Simulation summary

Q: What does DFT (PBEsol) give for NaH3N2C2O3 [P21/m]?
A: The calculated gap between filled and empty levels is 2.053 eV.

Task: estimate the DFT (PBEsol) result for the point defect N_Se (next to 1 Ag, 2 Sc and 1 Zr) in ScAgZrSe4 [Imma] (1-in-32 replacement).
Answer: calculated gap between filled and empty levels 0.000 eV

Task: estimate the rev-vdW-DF2 result for the point defect Pb_In (site 4 of 6) in In6PAs4Sb [P3m1] (1-in-18 replacement).
Answer: calculated gap between filled and empty levels 0.000 eV

Q: What does r2SCAN meta-GGA give for InGaAlSb3 [P3m1]?
A: The calculated gap between filled and empty levels is 0.147 eV.

Task: estimate the DD-RSH-CAM result for Mn substituting for W in scheelite-type BaWO4 [I41/a] (1 in 4).
Answer: calculated gap between filled and empty levels 3.090 eV, net spin moment of the cell 1 μB and largest spin moment on one atom 2.054 μB

Task: estimate the HSE06 hybrid DFT result for Ru substituting for Ag in AgInSe2 [R-3m] (1 in 13).
Answer: calculated gap between filled and empty levels 0.000 eV

Q: What does DFT-LDA give for W3MoS6Se2 [P-6m2]?
A: The calculated gap between filled and empty levels is 0.135 eV and the calculated widest gap near the Fermi level is 0.222 eV.

Q: What does optPBE-vdW give for V5S8 [C2/m]?
A: The calculated gap between filled and empty levels is 0.000 eV.

Task: estimate the HSE06 hybrid DFT result for the point defect Nb_Hf in Hf2Ni2AlSb [Fdd2] (1-in-8 replacement).
Answer: calculated gap between filled and empty levels 0.000 eV

Task: estimate the revTPSS result for the point defect Sb_Ge (site 5 of 5) in SnGe5 [P21] (1-in-20 replacement).
Answer: calculated gap between filled and empty levels 0.000 eV

Q: What does HSE06 hybrid DFT give for the neutral point defect Se_Sn in Pb2SnSeTe2 [P3m1] (24-atom supercell)?
A: The calculated gap between filled and empty levels is 0.171 eV, the net spin moment of the cell is 2 μB and the largest spin moment on one atom is 0.641 μB.

Q: What does HSE06 hybrid DFT give for a neutral Si interstitial in Ca3SiO [Pm-3m] (40-atom cell)?
A: The calculated gap between filled and empty levels is 0.000 eV.